Computed values

| Compound | Functional | Remark | Adsorption energy at the step's foot, from the free atom (negative if bound) [eV] |
|---|---|---|---|
| single Co adatom at a square-microfacet (A-type) step on the Pt(111) surface | r2SCAN+rVV10 | this method missed its lab check on metal adatoms; the slab's magnetism may be an artefact | -5.076 |
| single Al adatom at a square-microfacet (A-type) step on the Co(0001) surface | RPBE | the same calculation in r2SCAN+rVV10 missed its lab check on metal adatoms | -3.949 |
| a single Zn adatom at a B step (with a triangular microfacet) of Ti(0001) | r2SCAN+rVV10 | this method missed its lab check on metal adatoms | -2.242 |
| Nb adatom at a close-packed Al(100) step | DFT (PBEsol) | the same calculation in r2SCAN+rVV10 missed its lab check on metal adatoms; the adatom is metastable, as it's lower once it enters or rearranges the surface; functionals disagree on its spin | -5.716 |